Computed values

Q: What does PBEsol on r2SCAN geometries give for Sb_Si at the (110) APB in carborundum (SiC) in F-43m, #216 (laterally displaced from the ideal structure, net charge +1 e (e > 0)) (remark: not checked against measurements; the reference site may not be converged)?
A: The ΔE_seg (site adjacent to the fault plane, nearest position, negative = segregation favored) is -0.563 eV.

Q: What does r2SCAN+rVV10 give for ZnO (wurtzite), Ca content 8.33% of cation sites ((0001)-oriented film at +2% biaxial strain, single Zn44Ca4O48 special quasirandom structure) (remark: not checked against measurements)?
A: The longitudinal acoustic velocity along c (open circuit) is 5.93 km/s.